First-principles data

With HSE06, we obtain for CaNi4S2O6 in P-3m1, trigonal (remark: doubtful: the cell and its end members may not have kept one structure) an enthalpy of mixing ΔH_mix from the R-3m end members CaNi4O8 and CaNi4S8 of 70.33 meV atom⁻¹. Calculations on CaNi4S4O4 in C2/m, monoclinic with HSE03 (remark: doubtful: the cell and its end members may not have kept one structure) yield an enthalpy of mixing ΔH_mix from the R-3m end members CaNi4O8 and CaNi4S8 of 32.21 meV atom⁻¹.